[r2SCAN meta-GGA] V2Pt3 in I4/mmm: elongation of the equilibrium shape = 1, flatness of the equilibrium shape = 1.54, share of the equilibrium shape on its main form of face = 30 %, mean surface energy of the equilibrium shape = 2.067 J/m², formation energy of a 5 nm particle = -0.368 eV per atom, sphericity of the equilibrium shape = 0.92
[r2SCAN+U] Mg3CrV16O36 in P1 (remark: the magnetic order is undecided): largest atomic moment = 3.01 μB, magnetisation = 0.00 T, lead of parallel spins over the best other order = 0.0 meV per magnetic atom
[a hydrogen-like model (on r2SCAN+rVV10's band mass)] HoSeBr in Pmmn, Li at an interstitial site (remark: a hydrogen-like estimate; 4f levels left out): defect's donor level, below the conduction-band bottom = 0.08 eV, defect's deepest level, from the nearer band edge = 0.08 eV
[r2SCAN meta-GGA] CuPtO2 in Pmna: formation energy = -0.67 eV/atom
[r2SCAN meta-GGA] In₁₂Sb(PF₆)₁₁F₆ in P-3m1: magnetic moment = 0.00 μB/atom
[r2SCAN meta-GGA] BaSrZr₂O₆ in Cmmm: volume = 14.5 Å³/atom
[r2SCAN meta-GGA] ScNbC₂ in R-3m: lowest plasma frequency of any direction = 3.35 eV, highest plasma frequency of any direction = 3.54 eV, plasma frequency along a = 3.54 eV, plasma frequency along b = 3.54 eV, plasma frequency along c = 3.35 eV, root-mean-square Fermi velocity = 6.51 10⁵ m/s
[HSE06+D3] Ge₃TeSe₂ in P3m1: volume = 24.5 Å³/atom
[r2SCAN meta-GGA] BaTe3 in P-421m, (100) surface: ionization potential = 5.30 eV
[HSE06+D3] Sb2Se2S in R-3m: magnetic moment = 0.00 μB/atom
[r2SCAN meta-GGA] stannite-type CuZn₂InSe₄, (110) surface plane: semilocal electron affinity = 4.60 eV, semilocal ionisation energy = 5.29 eV
[RPBE] HoMn6Sn4Ge2 in P6/mmm, (0001) surface: adsorption energy of CO by RPBE = -1.10 eV, adsorption energy of COOH by RPBE = 0.07 eV, adsorption energy of CO less that of COOH by RPBE = -1.17 eV